A neutral Nb monovacancy in Z-phase CrNbN (24-atom cell, chemical potentials of the pure elements) was studied in hybrid DFT (HSE06) (remark: doubtful: it includes the strain energy of another functional's geometry), where its formation energy equals 3.86 eV.
Within r2SCAN+SOC, a neutral Ti monovacancy in rhombohedral Nb<sub>3</sub>TiC<sub>2</sub>N<sub>2</sub> (R3m) (32-atom cell, chemical potentials of the pure elements) is found to have a formation energy of 4.92 eV.
A neutral Fe monovacancy (site 2 of 4) in tetragonal Ir<sub>3</sub>Fe<sub>13</sub> (P4/mmm) (32-site supercell, μ_Ir at the Ir-rich limit) was studied in DFT (PBEsol), where its formation energy equals 2.12 eV.
A neutral Sb antisite on the Cu site in monoclinic Sn<sub>2</sub>CuNi<sub>8</sub>Sb (Cm) (48-atom cell, chemical potentials of the pure elements) was studied in DFT (r2SCAN), where its formation energy equals 1.52 eV.
A neutral Te antisite on the Cd site in monoclinic HgCd<sub>2</sub>Mg<sub>2</sub>Te<sub>5</sub> (C2) (30-atom cell, chemical potentials of the pure elements) was studied in DFT (PBEsol), where its formation energy equals 2.13 eV.
Within hybrid DFT (HSE06), a neutral Y monovacancy in tetragonal BiYLa (P4/nmm) (24-atom cell, chemical potentials of the pure elements) (remark: doubtful: it includes the strain energy of another functional's geometry) is found to have a formation energy of 0.68 eV.
Neutral N in an interstitial position in tetragonal In<sub>2</sub>Pd<sub>9</sub>Y (P4/mmm) (24-atom cell, chemical potentials of the pure elements) was studied in DFT (r2SCAN), where its formation energy equals 1.39 eV.
Within DFT (LDA), a neutral Ge monovacancy (site 3 of 5) in monoclinic SiGe<sub>5</sub>N<sub>8</sub> (Pm) (28-atom cell, chemical potentials of the pure elements) (remark: doubtful: it includes the strain energy of another functional's geometry) is found to have a formation energy of 10.25 eV.
Neutral interstitial Mo in rhombohedral MoWS<sub>3</sub>Te (R3m) (24-atom cell, chemical potentials of the pure elements) was studied in rev-vdW-DF2 (remark: doubtful: it includes the strain energy of another functional's geometry), where its formation energy equals 3.35 eV.
A neutral Tl monovacancy in rhombohedral TaTl<sub>3</sub>S<sub>3</sub>Se (R3m) (32-atom cell, chemical potentials of the pure elements) was studied in DFT (LDA) (remark: doubtful: it includes the strain energy of another functional's geometry), where its formation energy equals 2.02 eV.
Within hybrid DFT (HSE06), a neutral Te monovacancy (site 5 of 6) in trigonal Zn<sub>3</sub>Hg<sub>2</sub>MgTe<sub>6</sub> (P3m1) (48-atom cell, chemical potentials of the pure elements) (remark: doubtful: it includes the strain energy of another functional's geometry) is found to have a formation energy of 2.20 eV.
A neutral Te monovacancy (site 1 of 2) in triclinic Sc<sub>6</sub>GeAs<sub>2</sub>Te<sub>3</sub> (P-1) (36-atom cell, chemical potentials of the pure elements) was studied in r2SCAN+SOC (remark: doubtful: it includes the strain energy of another functional's geometry), where its formation energy equals 3.76 eV.
Within MACE-MPA-0 (machine-learned potential), a neutral Cu monovacancy (next to 4 Ag and 7 Cu) in monoclinic Cu<sub>7</sub>Ag<sub>2</sub> (C2/m) (27-site supercell, μ_Ag at the Ag-rich limit) is found to have a formation energy of 0.77 eV.
Within r2SCAN+rVV10, a neutral Hf antisite on the Co site in tetragonal Co<sub>2</sub>HfSc (P4/mmm) (32-atom cell, chemical potentials of the pure elements) (remark: doubtful: it includes the strain energy of another functional's geometry) is found to have a formation energy of 2.94 eV.
A neutral Si interstitial in BaPd6Si4 (P-6m2) (33-atom cell, from the pure elements) was studied in hybrid DFT (HSE06) (remark: doubtful: it includes the strain energy of another functional's geometry), where its formation energy equals 1.78 eV.
A neutral Ga monovacancy (next to 1 N) in orthorhombic Ga<sub>5</sub>NAs<sub>4</sub> (Imm2) (30-atom cell, chemical potentials of the pure elements) was studied in hybrid DFT (HSE06) (remark: doubtful: it includes the strain energy of another functional's geometry), where its formation energy equals 3.81 eV.